Calculated properties

HSE06-D3(BJ)//r2SCAN+rVV10 with a CCSD(T) cluster correction predicts that the reaction SiHCl(g) + H* → SiH2Cl* (insertion in a surface bond) at a surface Si atom on H-terminated Si(111) (slab area 1.15 nm² per cell) (remark: not checked against measurements) has an E(TS) − E(adsorbed reactants) of 0.05 eV, a transition state energy E_TS referenced to the non-interacting reactants of -0.48 eV and a reverse barrier of 1.96 eV. r2SCAN+rVV10 predicts that the etch step (*O)2Si(OH)2 + HF(g) → (*O)SiF(OH)2 + *OH (HF breaking the Si-O back bond; once the site has reacted with 1 H2O) on amorphous SiO₂ surface with a coverage of 4.1 OH/nm² (at the silicon atom originally bound to oxygen at 1.61, 1.63, 1.63 and 1.63 Å, with the 1.63 Å bond being cleaved, 1.45 nm² slab model) (remark: this method missed its lab check on barriers; one patch of a glass that a learned potential made; one site of one small amorphous model; the surface is metastable, as it has a lower form) has an E(TS) − E(adsorbed reactants) of 1.28 eV, a transition state energy E_TS referenced to the free reactants of 0.63 eV and a reverse barrier of 1.07 eV.